Computed values

According to r2SCAN+D4, MoPoO4(SO4) (space group P3m1, trigonal) has a density of 5.29 g/cm3.

At the r2SCAN+rVV10 level, KInBr4 (space group Pnna) shows a density of 3.80 g/cm3, a signed distance to the hull of all other phases (positive above) of -3 meV atom⁻¹ and an E_coh of 2.92 eV/atom.